Computed values

gaseous La(OH)(OEt)2⁻ (doublet, anion of: diethoxo(hydroxo)lanthanum) was studied in ωB97X-D3(BJ), where its center–ligand internuclear distance R(La–O) equals 2.227 angstrom, its O-La-O bond angle (min.) equals 107 deg and its maximum O-La-O angle equals 110 deg.

Within ωB97M-V//ωB97X-D3(BJ), oxygen atom transfer between RuCl2(CO)2 and N2O to give RuOCl2(CO)2 and N2 in the gas phase is found to have an Eckart κ(T) for the highest transition state at T = 100 °C of 1.4, an Eckart κ(T) for the highest transition state at T = 200 °C of 1.2, an Eckart κ(T) for the highest transition state at T = 300 °C of 1.1 and an Eckart κ(T) for the highest transition state at T = 400 °C of 1.1.